First-principles data

Formula  System  Theory  Remark  Result
bare (0001)-oriented β-Si3N4 surface  C atom (in C5H5; bonded to H and 2 C; one of 4 alike) of reacted MgCp2 (split into C5H5Mg (on N and Si) and C5H5 (on Si)), coverage 0.67 per nm²  r2SCAN+rVV10  the surface is metastable, as it has a lower form; other products may be lower  bond length C-H 1.08 Å; shortest bond length C-C 1.35 Å; longest bond length C-C 1.45 Å; height above the adsorbate-free surface's top heavy atom 3.8 Å
α-quartz SiO2(0001) with a geminal silanol density of 9.7 nm⁻²  C atom (in C4H12N, which has no bond to the surface; bonded to 2 H, N and C; one of 2 alike) of reacted HNEt2 (turned into C4H12N (with H from the slab, with no bond to the surface)), coverage 0.70 per nm²  r2SCAN+rVV10  other products may be lower  bond length C-H 1.09 Å; bond length C-N 1.48 Å; bond length C-C 1.51 Å; height above the adsorbate-free surface's top heavy atom 2.7 Å